According to r²SCAN+rVV10, NaCaSb in F$\bar{4}$3m, #216 has a volume per atom of 33 Å3/atom.
At the DFT (r2SCAN) level, ScPdGa$_4$ in Cmcm, #63 shows a volume per atom of 17 Å3/atom.
According to r²SCAN+rVV10, Pt$_9$Au in C2/m, #12 has a volume per atom of 15 Å3/atom.
At the DFT (r2SCAN) level, LaNiBi$_2$ in P4/nmm, #129 shows a volume per atom of 26 Å3/atom.